Simulation summary

trigonal InSSbSe2 (P3m1, No. 156) by HSE06 hybrid DFT -> calculated Eg 0.9 eV